Calculated properties

Ga on As's site next to O on As's site in zinc-blende GaAs (F-43m) (charge +1, C1 symmetry) was studied in PBEsol at r2SCAN's lattice (remark: the ground state's spin is unsure; the cell may be too small), where its average O–Ga bond length (3 bonds of the defect O, 64-site supercell, single k-point) equals 1.991 angstrom.
a lone Cr adatom on stepped Pt(111) at the B step (triangular microfacet) was studied in r2SCAN+rVV10 (remark: the slab's magnetism may be an artefact), where its relative energy of the lower-edge step site (terrace = 0) equals -0.729 eV.
the product complex (PC) for the ligand exchange MoH₂Cl₂(g) + AlH₃(g) → MoH₃Cl(g) + AlH₂Cl(g) (triplet state) was studied in ωB97X-D3(BJ), where its r_Al–Cl (bond formed during the reaction) equals 2.11 angstrom and its Mayer bond index of the Al-Cl bond that the reaction creates equals 1.15.
SiHCl₃* → SiCl₃* + H* on the Si-terminated Mo₃Si(110) surface with 3.7 N(CH₃)₂/nm² preadsorbed (lateral cell area: 1.35 nm²) was studied in rev-vdW-DF2 (remark: this method missed its lab check on clean surfaces' barriers; the layer rearranges into a higher form than its reference, and a lower one may exist; the search may have missed a lower arrangement of the layer), where its activation energy from the adsorbed reactant equals 0.61 eV.
Within HSE06 on r2SCAN geometries, a Ga atom (neighbours O at 1.87, 1.88, 1.94 and 2.22 Å; H at 1.73 Å; nearest metal Zn at 2.99 Å; 1.73 Å from the defect) at an O vacancy holding two H (charge +2; as one H on metal and a hydroxyl; the missing O was bonded to 1 In, 1 Ga and 1 Zn; nearest metals Ga at 2.0 Å, In at 2.2 Å, Zn at 2.2 Å, Ga at 3.2 Å and Ga at 3.8 Å) in amorphous multicomponent oxide with In, Ga and Zn cations in a mole ratio of 1:4:1 (remark: such values missed their lab check; a learned potential made the glass) is found to have a gallium-71 quadrupolar coupling C_Q of -21.8 MHz and a quadrupolar asymmetry of 0.86.
Within r2SCAN ΔSCF on r2SCAN+rVV10 geometries, a surface Co atom (bonded to 9 Co, and to S of the adsorbate; 0.1 Å above the adsorbate-free surface's top heavy atom; one of 3 alike) beside reacted SOCl2 (split into S (on Co), O (on Co) and 2 × Cl (on Co)) on uncovered (0001) face of cobalt (areal coverage of 1.19 per square nanometer) (remark: other products may be lower; about the mean of a spin-split line) is found to have a ΔE_B(Co 2p3/2) relative to the substrate line of -0.13 eV, a ΔBE_initial(Co 2p3/2) vs. substrate peak of -0.09 eV and a final-state (screening) contribution to the Co 2p3/2 binding energy shift from the substrate line of -0.04 eV.
Within TASK, interstitial hydrogen close to the interface of nitridated SiO₂ on the polar faces of 4H-SiC (nitrided SiO₂/4H-SiC(0001̄) interface 2 (C face), 0.3 Å into the a-SiO₂, bound to 1 N in the +1 charge state and 1 C in the -1 state) (remark: one site in one model; includes a wider rearrangement of the stack; its rebonding leaves an atom further out short of a bond; the same calculation in HSE06 missed its lab check) is found to have an effective U for charge state 0 of 0.42 eV.
Within HISS + transition-state theory with r2SCAN prefactors, an O vacancy in amorphous Ga-Zn oxide (Ga:Zn = 1:1) (162-atom sample no. 4) (remark: a learned potential made the glass; not checked against measurements; corrected for the glass's own relaxation) is found to have a log10 of the defect diffusion coefficient in cm²/s for charge state +2 at 100 °C of -28.9, a log10 of the defect diffusion coefficient in cm²/s for charge state +2 at 200 °C of -22.9, a log10 of the defect diffusion coefficient in cm²/s for charge state +2 at 300 °C of -19.0 and a log10 of the defect diffusion coefficient in cm²/s for charge state +2 at 400 °C of -16.4.